Computed values

r2SCAN predicts that a (11-20)-oriented surface of Hf1 La3 Sb5 (space group P63/mcm) has a surface energy σ of 0.7 J m-2.
r2SCAN predicts that the (010) surface of Ru5Si3 (space group Pbam) has a surface energy σ of 2.4 J m-2.
r2SCAN+rVV10 gives a (1 0 0)-oriented surface of Hf3 O8 Ti1 (space group I-42m) a surface energy σ of 1.8 J m-2.
r2SCAN predicts that a (3 1 0)-oriented surface of Cu1 Hg1 In1 Te3 (space group C2221) has a surface energy σ of 0.3 J m-2.
r2SCAN gives a (0 1 0)-oriented surface of B10 Rh14 Sr5 (space group Fmmm) a surface energy σ of 1.5 J m-2.
r2SCAN predicts that a (1 0 1)-oriented surface of As1 F1 Nb2 O6 (space group Imma) (remark: perhaps lowered by a distortion) has a surface energy σ of 0.2 J m-2.
r2SCAN gives a (1 0 1)-oriented surface of O12 P4 Sn1 (space group Pbcn) a surface energy σ of 0.8 J m-2.
r2SCAN predicts that a (0 1 1)-oriented surface of Ca1 O4 Sn2 (space group Imma) has a surface energy σ of 0.6 J m-2.
r2SCAN predicts that the (001) surface of Y5AlS4 (space group I4/m) has a surface energy σ of 0.7 J m-2.
r2SCAN gives a (1 1 0)-oriented surface of Mg5 Y3 (space group Cmmm) a surface energy σ of 1.0 J m-2.
r2SCAN gives the (010) surface of Hf(CN2)2 (space group Pbcn) a surface energy σ of 0.6 J m-2.
r2SCAN predicts that a (4 1 1)-oriented surface of Al3 Zr5 (space group I4/mcm) has a surface energy σ of 1.8 J m-2.
r2SCAN gives the (110) surface of TiV4W (space group F-43m) a surface energy σ of 2.8 J m-2.
r2SCAN+rVV10 predicts that a (2 1 0)-oriented surface of Hg2 In5 Te2 (space group Cmce) has a surface energy σ of 0.4 J m-2.
r2SCAN predicts that a (2 2 1)-oriented surface of L12 MgAg3 (space group Pm-3m) has a surface energy σ of 1.0 J m-2.
r2SCAN predicts that a (1 0 1)-oriented surface of Al1 In1 Te4 Zn1 (space group I-4) has a surface energy σ of 0.4 J m-2.
r2SCAN+rVV10 gives the (331) surface of K2Te (space group Fm-3m) a surface energy σ of 0.3 J m-2.
r2SCAN predicts that the (21-31) surface of MnFe3Si4 (space group R3) has a surface energy σ of 2.1 J m-2.
r2SCAN predicts that a (11-20)-oriented surface of Rh4 Sc3 Zn1 (space group R-3m) has a surface energy σ of 1.8 J m-2.
r2SCAN predicts that a (0 1 0)-oriented surface of B1 Co2 Fe1 (space group Pnma) has a surface energy σ of 2.8 J m-2.
r2SCAN gives a (0 1 0)-oriented surface of Ba1 Ge1 Mg3 N4 (space group Cm) a surface energy σ of 1.4 J m-2.
r2SCAN+rVV10 predicts that a (0 0 1)-oriented surface of Rb2 Te3 (space group Pnma) has a surface energy σ of 0.3 J m-2.
r2SCAN gives a (0 1 1)-oriented surface of Lu3 O7 Ta1 (space group C2221) a surface energy σ of 1.0 J m-2.
r2SCAN+rVV10 predicts that the (11-20) surface of LaZnGeH (space group P3m1) has a surface energy σ of 1.4 J m-2.
r2SCAN+rVV10 gives the (20-21) surface of BaMg2Sb2 (space group P-3m1) a surface energy σ of 0.6 J m-2.
r2SCAN gives a (0 2 1)-oriented surface of Al3 La2 Pt4 (space group Cmce) a surface energy σ of 1.2 J m-2.
r2SCAN gives a (1 1 1)-oriented surface of Cu4 La1 Pd8 (space group I4/mmm) a surface energy σ of 1.6 J m-2.
r2SCAN+rVV10 gives the (110) surface of In8Se (space group I4/mmm) a surface energy σ of 0.4 J m-2.
r2SCAN predicts that a (10-10)-oriented surface of Ga3 Y5 (space group P63/mcm) has a surface energy σ of 1.1 J m-2.
r2SCAN gives the (121) surface of cementite (Fe3C) (space group Pnma) a surface energy σ of 2.2 J m-2.
r2SCAN gives a (0 2 3)-oriented surface of Al1 O5 Ti2 (space group Cmcm) a surface energy σ of 0.9 J m-2.
r2SCAN predicts that the (0001) surface of BaZr(PO4)2 (space group P-3m1) (remark: may be polar) has a surface energy σ of 2.1 J m-2.